DFT results

Q: What does DFT (PBEsol) give for a neutral Te vacancy (site 4 of 6) in Cd4HgZnTe6 (Cm) (36-atom cell, from the pure elements)?
A: The E_form is 1.89 eV.

Task: estimate the TM result for the neutral As vacancy (VAs) (site 3 of 4) in In₅AlAs₆ (R3, No. 146) (48-atom cell, μi = μi(pure element)) (remark: doubtful: it includes the strain energy of another functional's geometry).
Answer: E_form 2.31 eV

Task: estimate the HSE06 hybrid DFT result for a neutral As antisite on the Ni site (AsNi) in SrNi₄SbAs₂ (P4/mmm, No. 123) (32-atom cell, μi = μi(pure element)) (remark: doubtful: it includes the strain energy of another functional's geometry).
Answer: E_form 0.24 eV

Task: estimate the LAK result for the neutral Rh vacancy (VRh) in hexagonal rhodium monoboride (supercell size: 32 atoms, chemical potential limit: B-rich) (remark: doubtful: it includes the strain energy of another functional's geometry).
Answer: E_form 2.07 eV

Q: What does optPBE-vdW give for a neutral Pt antisite on the Ni site (PtNi) (site 4 of 8) in FePtPd₂Ni₁₂ (Pmm2, No. 25) (32-atom cell, μi = μi(pure element)) (remark: doubtful: it includes the strain energy of another functional's geometry)?
A: The E_form is 0.21 eV.

Q: What does DFT-LDA give for a neutral Al antisite on the Ga site (AlGa) (site 1 of 4) in Ga₄Al₃As₇ (Imm2, No. 44) (28-atom cell, μi = μi(pure element)) (remark: doubtful: it includes the strain energy of another functional's geometry)?
A: The E_form is -0.35 eV.

Task: estimate the DFT (PBEsol) result for the neutral As vacancy (VAs) (site 5 of 7) in InGa₅AlAs₇ (R3m, No. 160) (42-atom cell, μi = μi(pure element)) (remark: doubtful).
Answer: E_form 1.55 eV

Q: What does DFT (PBEsol) give for a neutral Mg vacancy (site 3 of 3) in Mg5Pt3 (P-1) (32-atom cell, Pt-rich)?
A: The E_form is 1.12 eV.

Task: estimate the r²SCAN+SOC result for a neutral Ge vacancy (5-fold site) in La2AgCu4Ge3 (P-4m2) (30-atom cell, from the pure elements) (remark: doubtful: it includes the strain energy of another functional's geometry).
Answer: E_form 1.70 eV

Q: What does DFT (PBEsol) give for a neutral Cu vacancy (14-fold site) in MgTiCu4 (P4/mmm) (24-atom cell, from the pure elements)?
A: The E_form is 1.38 eV.

Task: estimate the r²SCAN+SOC result for the neutral Hf vacancy (VHf) (next to 1 Cu and 7 Zn) in Hf₆CuZn₅ (C2/m, No. 12) (24-atom cell, μi = μi(pure element)) (remark: doubtful: it includes the strain energy of another functional's geometry).
Answer: E_form 1.88 eV

Task: estimate the rev-vdW-DF2 result for a neutral Au antisite on the Pd site (AuPd) (site 2 of 2) in Sr₈Pd₅Au (I4̄, No. 82) (28-atom cell, μi = μi(pure element)) (remark: doubtful: it includes the strain energy of another functional's geometry).
Answer: E_form -0.35 eV